GdPt<sub>2</sub>Ge<sub>2</sub>(100) surface (space group P4/nmm), 4.3 Å film by r2SCAN => surface energy 1.1 J/m²
LiBa<sub>2</sub>RuO<sub>6</sub> (space group Fm-3m), Ca substitutional on Ba, 1 in 8 by PET-OMat-S (machine-learned potential) => substitution energy 0.6 eV